Computed values

| crystal | symmetry | system | theory | remark | result |
|---|---|---|---|---|---|
| BiSc$_{2}$SbTe$_{6}$ | - | P$_{Te}$ defect (site 1 of 6) in a sheet, 1 out of 12 | r²SCAN | doubtful | net spin magnetic moment per cell 1 μB |
| (110) Zn$_{2}$AuY$_{3}$ surface | No. 123 | film 10.0 angstroms in thickness | WC | - | electron work function 2.79 eV |
| (100) CuPt$_{2}$Hf surface | No. 139 | film 4.0 angstroms in thickness | HSE06 | doubtful: it includes the strain energy of another functional's geometry | specific surface energy 2.20 J/m² |
| In$_{3}$Au$_{8}$ | No. 12 | neutral V$_{Au}$ defect (site 4 of 4), 33 atoms per supercell | PBEsol | - | DOS near E$_{F}$ (about ±0.4 eV) 0.311 states/eV per atom |
| Ag$_{7}$Pd$_{2}$ | No. 189 | neutral V$_{Ag}$ defect (13-fold site), 27 atoms per supercell | HSE06 | doubtful | DOS near E$_{F}$ (about ±0.4 eV) 0.214 states/eV per atom |
| (001) Co$_{4}$MnGe$_{6}$ surface | No. 121 | film 4.3 angstroms in thickness | r²SCAN | - | DOS near E$_{F}$ (about ±0.2 eV) 0.465 states/eV per atom; spin polarisation of the electronic states near the Fermi level -26.88 %; maximum site-projected spin moment 4.226 μB |
| Mg3RhAg2 | P4/mmm | Mn substituting for Mg (13-fold site), 1 in 12 | LDA | doubtful: it includes the strain energy of another functional's geometry | ΔE$_{sub}$ 1.39 eV |
| WFe2Ni | I-4m2 | Ta substituting for W, 1 in 8 | r²SCAN | - | DOS near E$_{F}$ (about ±0.4 eV) 0.683 states/eV per atom; spin polarisation of the electronic states near the Fermi level -40.09 %; net spin magnetic moment per cell 26.64 μB; maximum site-projected spin moment 2.337 μB |
| NiCo$_{2}$ScC | No. 123 | - | PBEsol | - | DOS near E$_{F}$ (about ±0.4 eV) 0.681 states/eV per atom |
| Nb$_{2}$CSe$_{2}$ | No. 166 | - | HSE12s | - | DOS near E$_{F}$ (about ±0.2 eV) 0.186 states/eV per atom |
| zirconium diselenide | No. 186 | - | rev-vdW-DF2 | - | harmonic average of the effective mass of holes over crystal directions 0.257 m0 |
| Au$_{6}$CeSr$_{2}$Ge$_{6}$ | No. 69 | - | SevenNet-l3i5 (machine-learned potential) | - | atomic volume 21.8 Å^3/atom |
| Mg$_{3}$SSe$_{2}$ | No. 9 | Te$_{S}$ defect, 1 out of 6 | r²SCAN | - | ΔE$_{sub}$ 1.40 eV |
| WTi2C2Si | P63/mmc | - | r2SCAN+SOC | - | DOS near E$_{F}$ (about ±0.4 eV) 0.440 states/eV per atom |
| (010) VLiRb$_{2}$S$_{4}$ surface | No. 70 | film 13.0 angstroms in thickness | r²SCAN | - | valence band maximum below the vacuum level 5.27 eV |
| (11-20) ordered Mg$_{0.2}$Cd$_{0.6}$Zn$_{0.2}$Te surface | No. 160 | film 6.8 angstroms in thickness | PBEsol | - | specific surface energy 0.31 J/m² |